1. Ho₂O₄SeSi (Pbcm, orthorhombic): r2SCAN centre of the most intense infrared absorption band 949 cm^-1, integrated intensity of the strongest infrared absorption band 957 km/mol, sum of IR intensities 5956 km/mol, highest LO frequency of the IR-active modes 1004 cm^-1